Simulation summary

DFT (PBEsol) gives trigonal Ba3NbFe2S9 (space group #164) (at 1 GPa) a density of electronic states g(E) within roughly 0.4 eV on either side of the Fermi level of 0.554 states/eV per atom, a spin polarisation in the vicinity of the Fermi level of -31.69 % and a highest spin magnetic moment among all atomic sites of 2.598 Bohr magnetons.
hybrid DFT (HSE06) gives rhombohedral Mn3Fe2Co2 (space group #160) a V/N of 9.9 Å^3/atom.
vdW-DF-C09 gives hexagonal Ti4Al3 (space group #191) (+2% uniaxial deformation along [11-20]) a density of electronic states g(E) within roughly 0.2 eV on either side of the Fermi level of 0.600 states/eV per atom.
MACE-MPA-0 (machine-learned potential) gives rhombohedral Al4Zr2C5 (space group #166) (under biaxial strain of +1.5% in the (10-10) plane, other dimensions fixed) a strain energy of 7.203 meV atom⁻¹ and a direction-averaged in-plane stress σ_ip (positive for tension) of 6.106 GPa.